Simulation summary

CaHfSb₂ (R3m), in the CaTiSb₂ lattice; HSE06; DOS within ~0.2 eV of EF 0.200 states/eV per atom; mean Fermi speed 6.393 10⁵ m/s